{"formula": "monoclinic HfO2", "sg": "#14", "case": "Sc_Hf center, charge 0, spin 1/2, about C1 symmetry, nucleus: Hf with 7 O at 2.04 to 2.23 Å, 2.23 Å from the atom with the most spin", "xc": "DFT-HSE06", "remark": "a lower, rearranged state exists; the isotropic part lacks core polarization", "hafnium-177 hyperfine interaction tensor eigenvalue closest to zero [MHz]": -13.4, "¹⁷⁷Hf principal hyperfine coupling constant (middle by magnitude) [MHz]": -14.2, "largest-magnitude principal value of the ¹⁷⁷Hf hyperfine tensor [MHz]": -15.8}